Computed values

* BN, sheet, biaxial in-plane strain ε = +1%: Tersoff (force field) elastic strain energy 5.958 meV per atom, mean in-plane 2D stress (positive = tensile) 3.450 N/m
* La2AlLuO6 in Pm, +0.8% equibiaxial strain in (001): GGA-PBE elastic strain energy 0.672 meV per atom, average in-plane stress (tensile positive) 0.733 GPa
* ScInO3 in R3c, -1.2% biaxial strain in the (0001) plane: GGA-PBEsol elastic strain energy 3.722 meV per atom, average in-plane stress (tensile positive) -3.996 GPa
* Ba3HfTi2O9 in Amm2, +1.2% axial strain in the [001] direction: SevenNet-l3i5+D3(BJ) (machine-learned potential) elastic strain energy 1.073 meV per atom, uniaxial stress σ (positive in tension) 2.063 GPa